DFT results

crystal  space group  system  theory  remark  result
IrRh3  Pm-3m  (111) surface, 8.8 Å film  hybrid DFT (HSE06)  doubtful: it includes the strain energy of another functional's geometry  surface energy 2.42 J/m^2
Ag8Ge  -  (100) film, about 9 Å thick  MS0  -  density of states within about 0.2 eV of the Fermi energy 0.272 states/eV per atom